Computed values

gas-phase reaction MoOF4 + Si(OH)(CH3)(OSiH3)2 → Mo(OSi(CH3)(OSiH3)2)(OH)F4, second reactant: a molecular model of a silanol beside a methyl; surface modeled: a low-k organosilicate by ωB97X-D3(BJ) => reaction entropy ΔS_r (298 K, 1 bar) -193.2 J/(mol K), ΔZPE_rxn 5.9 kJ/mol
exchange reaction CoCl2(g) + BH3(g) → CoHCl(g) + BH2Cl(g) by ωB97X-D3(BJ) => reaction entropy ΔS_r (298 K, 1 bar) 19.3 J/(mol K), ΔZPE_rxn -2.0 kJ/mol
Ru(CO)3 + HCl → RuHCl(CO)3 (gas phase, oxidative addition) by ωB97X-D3(BJ) => reaction entropy ΔS_r (298 K, 1 bar) -147.1 J/(mol K), ΔZPE_rxn 10.4 kJ/mol
exchange reaction AlH(CH3)2(g) + Si2H6(g) → AlH2(CH3)(g) + CH3SiH2SiH3(g) by ωB97X-D3(BJ) => reaction entropy ΔS_r (298 K, 1 bar) 5.2 J/(mol K), ΔZPE_rxn 0.8 kJ/mol
exchange of ligands between MoOCl4(g) and SiH3N(CH3)2(g) producing MoO(N(CH3)2)Cl3(g) and SiH3Cl(g) by ωB97X-D3(BJ) => reaction entropy ΔS_r (298 K, 1 bar) -1.2 J/(mol K), ΔZPE_rxn -0.1 kJ/mol
Co(CO)2(NO) + CH3CH2I → Co(C2H5)I(CO)2(NO) (gas phase, oxidative addition) by ωB97X-D3(BJ) (remark: spin-contaminated; the path may end in a higher isomer of the product) => reaction entropy ΔS_r (298 K, 1 bar) -176.2 J/(mol K), ΔZPE_rxn 5.2 kJ/mol
gas-phase metathesis ScCl3 + Al(N(CH3)2)3 → Sc(N(CH3)2)Cl2 + Al(N(CH3)2)2Cl by ωB97X-D3(BJ) => reaction entropy ΔS_r (298 K, 1 bar) 24.2 J/(mol K), ΔZPE_rxn 0.0 kJ/mol
gas-phase protolysis Pt(MeCp)(CH3)3 + HCOOH → Pt(HCOO)(MeCp)(CH3)2 + CH4 by ωB97X-D3(BJ) => reaction entropy ΔS_r (298 K, 1 bar) -47.3 J/(mol K), ΔZPE_rxn -2.5 kJ/mol
exchange reaction NbCl5(g) + SiH(CH3)3(g) → NbHCl4(g) + SiCl(CH3)3(g) by ωB97X-D3(BJ) => reaction entropy ΔS_r (298 K, 1 bar) 13.0 J/(mol K), ΔZPE_rxn 0.1 kJ/mol
the gas-phase protolysis SiH2Cl2 + N2H4 → SiHCl2NHNH2 + H2 by ωB97X-D3(BJ) => reaction entropy ΔS_r (298 K, 1 bar) -33.9 J/(mol K), ΔZPE_rxn -19.8 kJ/mol
protolytic elimination of HCl from RhCl(CO)2 + HI to form RhI(CO)2 in the gas phase by ωB97X-D3(BJ) => reaction entropy ΔS_r (298 K, 1 bar) -3.3 J/(mol K), ΔZPE_rxn 2.0 kJ/mol
the gas-phase insertion SiH2I2 + SiCl2 → SiH2ISiCl2I by ωB97X-D3(BJ) => reaction entropy ΔS_r (298 K, 1 bar) -163.6 J/(mol K), ΔZPE_rxn 5.0 kJ/mol
gas-phase abstraction reaction of H atoms with Nb(CH3O)5 to give Nb(CH3O)4(HCHO) and H2 by ωB97X-D3(BJ) => reaction entropy ΔS_r (298 K, 1 bar) 25.6 J/(mol K), ΔZPE_rxn -12.4 kJ/mol
gas-phase oxidative addition Ir(EtCp) + HCl → IrH(EtCp)Cl by ωB97X-D3(BJ) => reaction entropy ΔS_r (298 K, 1 bar) -164.4 J/(mol K), ΔZPE_rxn 12.3 kJ/mol
gas-phase abstraction reaction of H atoms with RuOF4 to give RuOF3 and HF by ωB97X-D3(BJ) => reaction entropy ΔS_r (298 K, 1 bar) 72.0 J/(mol K), ΔZPE_rxn 13.2 kJ/mol
protolytic elimination of HF from MoF5 + HCl to form MoClF4 in the gas phase by ωB97X-D3(BJ) => reaction entropy ΔS_r (298 K, 1 bar) -8.8 J/(mol K), ΔZPE_rxn 5.5 kJ/mol
gas-phase reaction Al(CH3CH(CH3)O)(CH3)2 + Si(O)(OSiH3)2 → Al(OSi(CH3)(OSiH3)2)(CH3CH(CH3)O)(CH3), second reactant: a molecular model of a silanone, which is an Si=O; surface modeled: silica by ωB97X-D3(BJ) (remark: the new group bends back onto the metal, which a surface may not allow) => reaction entropy ΔS_r (298 K, 1 bar) -242.1 J/(mol K), ΔZPE_rxn 15.3 kJ/mol
the gas-phase silylation WOF4 + Si2H6 → WO(SiH3)F3 + SiH3F by ωB97X-D3(BJ) => reaction entropy ΔS_r (298 K, 1 bar) 17.2 J/(mol K), ΔZPE_rxn 1.9 kJ/mol
exchange reaction SnCl4(g) + AlI3(g) → SnCl3I(g) + AlClI2(g) by ωB97X-D3(BJ) => reaction entropy ΔS_r (298 K, 1 bar) 21.0 J/(mol K), ΔZPE_rxn 0.0 kJ/mol
the gas-phase reaction MoO2Br2 + Si(OOH)(OSiH3)3 → MoO(OOSi(OSiH3)3)(OH)Br2, second reactant: a molecular model of a hydroperoxide; surface modeled: silica by ωB97X-D3(BJ) (remark: the new group bends back onto the metal, which a surface may not allow) => reaction entropy ΔS_r (298 K, 1 bar) -226.1 J/(mol K), ΔZPE_rxn 4.0 kJ/mol
gas-phase ligand exchange Rh(acac)(cod) + AlH3 → RhH(cod) + AlH2(acac), acac: acetylacetonate, cod: 1,5-cyclooctadiene by ωB97X-D3(BJ) => reaction entropy ΔS_r (298 K, 1 bar) 35.7 J/(mol K), ΔZPE_rxn 6.7 kJ/mol
reaction TiF4(g) + SiH3N(CH3)2(g) → Ti(N(CH3)2)F3(g) + SiH3F(g) (ligand exchange) by ωB97X-D3(BJ) => reaction entropy ΔS_r (298 K, 1 bar) 7.3 J/(mol K), ΔZPE_rxn -1.2 kJ/mol
reaction TaI5(g) + SiH3N(CH3)2(g) → Ta(N(CH3)2)I4(g) + SiH3I(g) (ligand exchange) by ωB97X-D3(BJ) => reaction entropy ΔS_r (298 K, 1 bar) 2.3 J/(mol K), ΔZPE_rxn -0.6 kJ/mol
gas-phase silylation reaction AlCl3 + SiHCl3 → Al(SiCl3)Cl2 + HCl by ωB97X-D3(BJ) => reaction entropy ΔS_r (298 K, 1 bar) -3.8 J/(mol K), ΔZPE_rxn -6.8 kJ/mol
gas-phase protolysis Ru(C2H5)Cp(CO)2 + CH3OH → Ru(C2H5)(CH3O)(CO)2 + CpH by ωB97X-D3(BJ) => reaction entropy ΔS_r (298 K, 1 bar) 22.0 J/(mol K), ΔZPE_rxn -4.4 kJ/mol
RhCl(PF3)2 + CH3OH → RhH(CH3O)Cl(PF3)2 (gas phase, oxidative addition) by ωB97X-D3(BJ) (remark: a species has a lower, rearranged form) => reaction entropy ΔS_r (298 K, 1 bar) -167.4 J/(mol K), ΔZPE_rxn -2.8 kJ/mol
gas-phase reaction MoOCl4 + Si(OH)2(OSiH3)2 → MoO(OSi(OH)(OSiH3)2)Cl3 + HCl, second reactant: a molecular model of a geminal silanol; surface modeled: silica by ωB97X-D3(BJ) (remark: the new group bends back onto the metal, which a surface may not allow) => reaction entropy ΔS_r (298 K, 1 bar) -63.2 J/(mol K), ΔZPE_rxn -6.6 kJ/mol
the gas-phase reaction SiCl3(CH2CH2CH3) + cyclo[NHSiH2NHSiH2] → SiCl2(CH2CH2CH3)(cyclo[NSiH2NHSiH2]) + HCl, second reactant: a molecular model of a silazane ring of two Si; surface modeled: silicon nitride by ωB97X-D3(BJ) (remark: a structure keeps a stray imaginary mode) => reaction entropy ΔS_r (298 K, 1 bar) -22.7 J/(mol K), ΔZPE_rxn -8.7 kJ/mol
gas-phase reaction MoO2Br2 + Si(OSiH3)3 → MoOBr2 + Si(O)(OSiH3)3, second reactant: a molecular model of an E′ centre, which is a threefold Si with an unpaired electron; surface modeled: silica by ωB97X-D3(BJ) (remark: the pair has a much lower bound form, so the molecule may stay on the site instead) => reaction entropy ΔS_r (298 K, 1 bar) 26.5 J/(mol K), ΔZPE_rxn -1.3 kJ/mol
gas-phase reaction HN(CH3)2 + Si(O)(OSiH3)2 → Si(OH)(OSiH3)2(N(CH3)2), second reactant: a molecular model of a silanone, which is an Si=O; surface modeled: silica by ωB97X-D3(BJ) => reaction entropy ΔS_r (298 K, 1 bar) -164.8 J/(mol K), ΔZPE_rxn 4.0 kJ/mol
W(CO)5 + SiH4 → WH(SiH3)(CO)5 (gas phase, oxidative addition) by ωB97X-D3(BJ) (remark: the bond is only partly broken in the product) => reaction entropy ΔS_r (298 K, 1 bar) -124.7 J/(mol K), ΔZPE_rxn 6.9 kJ/mol
gas-phase reaction Mo(N(CH3)2)4 + SiH3OH → Mo(N(CH3)2)3(OSiH3) + HN(CH3)2, second reactant: a molecular model of a lone silanol, in its smallest model; surface modeled: silica by ωB97X-D3(BJ) => reaction entropy ΔS_r (298 K, 1 bar) 20.1 J/(mol K), ΔZPE_rxn 6.8 kJ/mol